{"formula": "tetragonal F6Li2Sn(001) slab", "sg": "P4_2/mnm", "case": "9.2 Å thick layer", "xc": "hybrid DFT (HSE06)", "surface energy [J/m2]": 0.22}
{"formula": "tetragonal Ac4As3Cd4O4P", "sg": "I4mm", "xc": "hybrid DFT (HSE06)", "remark": "doubtful: it includes the strain energy of another functional's geometry", "energy of mixing from AcCdPO and AcCdAsO in the P4/nmm structure [meV/atom]": 0.976}
{"formula": "monoclinic Ag2Se4Tl2U(010) slab", "sg": "C2/m", "case": "8.3 Å thick layer", "xc": "DFT (LDA)", "net moment [μB/atom]": 0.22}
{"formula": "Mo2Ge3", "sg": "C2/m", "case": "(100) surface, 11.1 Å film", "xc": "DFT (PBEsol)", "surface energy [J/m2]": 1.33}
{"formula": "cubic AuNi4Tb", "sg": "F-43m", "case": "neutral Ni-on-Au antisite, 24-atom supercell", "xc": "DFT (PBEsol)", "density of states within about 0.4 eV of the Fermi level [states/eV per atom]": 2.020, "spin polarisation near the Fermi level [%]": -58.47, "net spin moment of the cell [μB]": 28.71, "largest spin moment on one atom [μB]": 6.026}
{"formula": "monoclinic Hf3S5Se5Zr2", "sg": "Cm", "case": "two-dimensional crystal, 1 ML", "xc": "DFT (LDA)", "electron affinity [eV]": 5.33}
{"formula": "hexagonal FePt2", "sg": "P6_3/mmc", "xc": "SevenNet-l3i5 (machine-learned potential)", "volume [Å³/atom]": 14.5}
{"formula": "orthorhombic AlC3Y3", "sg": "Pmma", "xc": "DFT (PBEsol)", "density of states within about 0.4 eV of the Fermi level [states/eV per atom]": 0.313}
{"formula": "orthorhombic Mg2Pb3SSe3Te", "sg": "Imm2", "xc": "DFT (PBEsol)", "mean electron mass [m_e]": 0.21}
{"formula": "FeAl3", "sg": "P42/mnm", "case": "(001) surface, 12.6 Å film", "xc": "WC", "remark": "doubtful: it includes the strain energy of another functional's geometry", "surface energy [J/m2]": 2.30}
{"formula": "orthorhombic Al3As5B2", "sg": "Imm2", "xc": "hybrid DFT (HSE06)", "energy of formation [eV/atom]": -0.26}
{"formula": "rhombohedral Co7Ti6", "sg": "R-3m", "xc": "DFT (PBEsol)", "bulk modulus [GPa]": 194}
{"formula": "cubic Br3ClFr4", "sg": "Pm-3m", "case": "Te substituting for Br, 1-in-12 replacement", "xc": "BLYP", "net spin moment of the cell [μB]": 0.998, "largest spin moment on one atom [μB]": 0.422}
{"formula": "Ta3W5", "sg": "Im-3m", "case": "neutral W-on-Ta antisite, 32-atom cell", "xc": "DFT (PBEsol)", "density of states within about 0.4 eV of the Fermi level [states/eV per atom]": 0.480}
{"formula": "orthorhombic Cu2GeS3(110) slab", "sg": "Cmc2_1", "case": "11.1 Å thick layer", "xc": "hybrid DFT (HSE06)", "surface energy [J/m2]": 0.36}
{"formula": "tetragonal Ba2Ge4PdPt3", "sg": "P-4m2", "case": "neutral Ba vacancy, 30-atom supercell", "xc": "DFT (r2SCAN)", "mean outward shift of the defect site's first shell of neighbours [Å]": -0.058, "largest shift of a host atom [Å]": 0.159}
{"formula": "S4Se2Sn2Ta", "case": "Cl substituting for S (next to 3 Sn) in a sheet, 1-in-12 replacement", "xc": "hybrid DFT (HSE06)", "work function [eV]": 5.28}
{"formula": "rhombohedral Au4Ca2MgSr", "sg": "R-3m", "case": "In substituting for Mg, 1-in-4 replacement", "xc": "DFT (PBEsol)", "density of states within about 0.4 eV of the Fermi level [states/eV per atom]": 0.510}
{"formula": "tetragonal NbRh2Ru4Ta", "sg": "P4/mmm", "case": "Ti substituting for Nb, 1-in-4 replacement", "xc": "HSEsol", "density of states within about 0.4 eV of the Fermi level [states/eV per atom]": 0.736}
{"formula": "tetragonal GeHfTa", "sg": "I4/mmm", "xc": "MACE-MPA-0 (machine-learned potential)", "lowest optical phonon at the zone centre (negative if imaginary) [cm⁻¹]": 78.52}
{"formula": "tetragonal MnSbTi", "sg": "P4/nmm", "xc": "DFT (PBEsol)", "density of states within about 0.2 eV of the Fermi level [states/eV per atom]": 0.582}
{"formula": "monoclinic Bi2Cd3MgSb2Sr2", "sg": "Cm", "xc": "PET-OMat-S (machine-learned potential)", "energy of formation [eV/atom]": -0.48}
{"formula": "monoclinic La3Pd5Si", "sg": "C2/m", "case": "Co substituting for Pd (12-fold site), 1-in-20 replacement", "xc": "hybrid DFT (HSE06)", "remark": "doubtful: it includes the strain energy of another functional's geometry", "substitution energy [eV]": 1.15}
{"formula": "monoclinic NaNiO2(010) slab", "sg": "P2_1/c", "case": "9.0 Å thick layer", "xc": "hybrid DFT (HSE06)", "ionization energy [eV]": 5.03}
{"formula": "AlInSe3", "case": "two-dimensional crystal", "xc": "MS1", "remark": "doubtful", "electron affinity [eV]": 4.78}
{"formula": "Mg3IrCu", "sg": "Cmcm", "xc": "MS-B86bl", "remark": "doubtful: it includes the strain energy of another functional's geometry", "energy of formation [eV/atom]": -0.16}
{"formula": "orthorhombic Cu2GeS2Se(010) slab", "sg": "Imm2", "case": "5.6 Å thick layer", "xc": "DFT (LDA)", "ionization energy [eV]": 5.07}
{"formula": "Ca2NiAgC", "sg": "P4/mmm", "xc": "DFT (r2SCAN)", "lattice constant a [Å]": 5.155, "lattice constant c [Å]": 3.592}
{"formula": "RuZn2Si", "sg": "P63/mmc", "case": "(10-10) surface, 10.3 Å film", "xc": "r2SCAN+SOC", "work function [eV]": 4.34}
{"formula": "CuC4N6", "sg": "P42/mnm", "xc": "AK13", "net moment [μB/atom]": 0.09}
{"formula": "tetragonal Mg5O6Zn", "sg": "P4/mmm", "case": "Au substituting for Zn, 1-in-4 replacement", "xc": "DFT (r2SCAN)", "mean distance from the doped site to its 6 nearest neighbours [Å]": 2.277, "change in volume per atom [%]": 2.113}
{"formula": "monoclinic Cu2S3SiTeZn", "sg": "Cm", "xc": "DFT (PBEsol)", "mean electron mass [m_e]": 0.18}